According to DFT (r2SCAN), SrNiCuAl5 [No. 44] has a resistivity times mean free path along worst axis of 19.4 ×10⁻¹⁶ Ω m².

At the DFT (r2SCAN) level, LaYNi2Al4 [No. 38] shows a resistivity times mean free path along worst axis of 28.2 ×10⁻¹⁶ Ω m².

At the DFT (r2SCAN) level, Ti6Mn5Rh [No. 71] shows a resistivity times mean free path along worst axis of 13.4 ×10⁻¹⁶ Ω m² and a spin polarisation of current of -27 %.

According to r2SCAN+rVV10, Ba2RhAg [No. 160] has a resistivity times mean free path along worst axis of 86.9 ×10⁻¹⁶ Ω m².

According to DFT (r2SCAN), CaCoSi2 [No. 11] has a resistivity times mean free path along worst axis of 33.7 ×10⁻¹⁶ Ω m².

At the DFT (r2SCAN) level, Ca2PtIn8 [No. 123] shows a resistivity times mean free path along worst axis of 20.8 ×10⁻¹⁶ Ω m².

At the DFT (r2SCAN) level, ZrOsSi [Pnma] shows a resistivity times mean free path along worst axis of 155 ×10⁻¹⁶ Ω m².

According to DFT (r2SCAN), WRh4Pt7 [P-1] has a resistivity times mean free path along worst axis of 10.0 ×10⁻¹⁶ Ω m².

According to DFT (r2SCAN), PdAu6Zn [No. 139] has a resistivity times mean free path along worst axis of 10.2 ×10⁻¹⁶ Ω m².

According to DFT (r2SCAN), Rh2GeP [No. 14] has a resistivity times mean free path along worst axis of 65.9 ×10⁻¹⁶ Ω m².

According to DFT (r2SCAN), WRh2Pt4 [C2/m] has a resistivity times mean free path along worst axis of 14.1 ×10⁻¹⁶ Ω m².

At the DFT (r2SCAN) level, Zr5C4N [No. 71] shows a resistivity times mean free path along worst axis of 26.0 ×10⁻¹⁶ Ω m².

At the DFT (r2SCAN) level, BaPd4In4 [I4/m] shows a resistivity times mean free path along worst axis of 25.9 ×10⁻¹⁶ Ω m².

According to DFT (r2SCAN), TiTa4W [No. 12] has a resistivity times mean free path along worst axis of 8.38 ×10⁻¹⁶ Ω m².

At the DFT (r2SCAN) level, NbIr3In2 [No. 123] shows a resistivity times mean free path along worst axis of 10.9 ×10⁻¹⁶ Ω m².

According to DFT (r2SCAN), LaRh4As3 [No. 123] has a resistivity times mean free path along worst axis of 22.8 ×10⁻¹⁶ Ω m².